DFT results

crystal	space group	system	method	remark	result
barium nickel trioxide (BaNiO3)	P63mc, hexagonal	+1.6% strain applied along the [1-100] axis	MVS	-	computed energy band gap 1.25 eV
Hg3Al3S3IBr2	P31m	-	PET-OMat-S+D3(BJ) (machine-learned potential)	doubtful: the cell and its end members may not have kept one structure	formation energy referenced to the P3m1 phases of HgAlSBr and HgAlSI -4.551 meV atom⁻¹
La4AlGa3	Cm	-	MACE-MPA-0 (machine-learned potential)	doubtful: the cell and its end members may not have kept one structure	formation energy referenced to the Cmcm phases of LaGa and LaAl -0.825 meV atom⁻¹
Cd2InAl3O8	R-3m, rhombohedral	using the Zn2InAl3O8 cell parameters	GW (G0W0 from HSE06)	-	computed min. direct gap 5.091 eV